Simulation summary

PET-MAD-S 1.6 (machine-learned potential) run on GaAlN2 in P3m1, -0.8% (10-10) biaxial strain finished: volume = 11 Å³ per atom
PBE run on Zr3TiSe8 in Amm2 finished: volume = 29 Å³ per atom